DFT results

Formula  Space group  System  Functional  Remark  Result
MgGdAg  P31m  -  HISS  not the ground state  density of states within about 0.4 eV of the Fermi level 0.559 states/eV per atom; spin polarisation near the Fermi level 5.38 %; largest spin moment on one atom 7.409 μB
Ir2Si  Pnma  Bi substituting for Ir (site 1 of 2), 1 in 16  DFT (PBEsol)  -  density of states within about 0.4 eV of the Fermi level 0.519 states/eV per atom
Ta2Sr3O7  I4/mmm  -  DFT (r2SCAN)  -  density of states within about 0.4 eV of the Fermi level 0.217 states/eV per atom
W2Nb2Se7Te  P1  S incorporated on the Se sublattice (SSe) (site 3 of 7), site fraction 1/14  vdW-DF-cx  -  density of states within about 0.4 eV of the Fermi level 0.527 states/eV per atom
TiCrAs  P-62m  -  HSE12  -  density of states within about 0.4 eV of the Fermi level 0.399 states/eV per atom
CoCaSi  P4/nmm  Au incorporated on the Co sublattice (AuCo), site fraction 1/8  DFT (PBEsol)  -  density of states within about 0.4 eV of the Fermi level 0.655 states/eV per atom
Fe5Ni3  Cmmm  -  WC  -  density of states within about 0.4 eV of the Fermi level 1.017 states/eV per atom; spin polarisation near the Fermi level -28.35 %; largest spin moment on one atom 2.495 μB
Ti2ZnAl  P4/mmm  neutral Al-on-Zn antisite, 32-atom cell  TM  -  density of states within about 0.4 eV of the Fermi level 0.922 states/eV per atom
BiIn3Te4  I4/mmm  -  DFT (r2SCAN)  -  density of states within about 0.4 eV of the Fermi level 0.446 states/eV per atom
Pd6YCa  P-6m2  -  hybrid DFT (HSE06)  -  density of states within about 0.4 eV of the Fermi level 0.299 states/eV per atom
MoTa2  I4/mmm  -  BLYP  -  density of states within about 0.4 eV of the Fermi level 0.916 states/eV per atom
infinite-layer SrCuO2  P4/mmm  Ni substituting for Cu, 1 in 8  hybrid DFT (HSE06)  -  density of states within about 0.4 eV of the Fermi level 0.000 states/eV per atom; largest spin moment on one atom 0.669 μB
Nb2Mo3  P4/mmm  -  DFT (PBEsol)  -  density of states within about 0.4 eV of the Fermi level 0.605 states/eV per atom
GaSc3O  Cmcm  -  DFT (PBEsol)  -  density of states within about 0.4 eV of the Fermi level 0.687 states/eV per atom; shear modulus (Hill average) 74.76 GPa; Young's modulus (Hill average) 182.2 GPa; highest zone-centre vibration of the computed cell 412.0 cm⁻¹; Poisson's ratio (Hill average) 0.219; longitudinal speed of sound in a polycrystal 6.777 km/s
C15 Mo2Zr  Fd-3m  neutral Zr vacancy (VZr), cell size N_atoms = 24  DFT (r2SCAN)  -  density of states within about 0.4 eV of the Fermi level 0.806 states/eV per atom
Rh2LaSi2N  I4/mmm  F incorporated on the N sublattice (FN), site fraction 1/5  DFT (PBEsol)  -  density of states within about 0.4 eV of the Fermi level 0.363 states/eV per atom